Computed values

Compound	Symmetry	System	Method	Remark	Conduction-band effective mass [m0]
ordered Ga₀.₂Al₀.₈As₀.₈Sb₀.₂	Imm2	+1.5% (001) biaxial strain, out-of-plane dimension fixed	r2SCAN	-	0.14
TlHBr₂	I4/mcm	under +4.5% shear between [110] and [001]	HSE06	-	0.32
Nb₂TaBa₄LiO₁₂	I4/mmm	-	MS1	-	0.92
Be2CuScTe4	I-42m	on the lattice of Be2CuGaTe4	PBEsol	-	0.42
Na2ZnSiSe4	I-4	at 2 GPa	r2SCAN	-	0.24
InHgBr₄	P1̄	-	r2SCAN+D3(BJ)	-	0.93
arsenic trioxide (As₂O₃)	R3m	-3% strain along [11̄00], no Poisson relaxation	rVV10	doubtful: it relaxed to a cell whose proportions differ from the given one's by over 8%	0.44
ZnAg₂SiTe₄	I4̄2m	-	r2SCAN-L	-	0.08
HgPb₂S₂Cl₂	C2/m	+3% equibiaxial strain in (001)	r2SCAN	doubtful: it relaxed to a cell whose proportions differ from the given one's by over 8%	0.54
Sr2CaNAs	Imma	-	LDA	doubtful: the gap is so narrow that the bands may be inverted	0.12
Hf2Ge2TiO10	R3m	-	PBEsol	doubtful	1.78
cesium hydride (CsH)	Pm3̄m	+2% equibiaxial strain in (111)	vdW-DF-C09	doubtful	0.37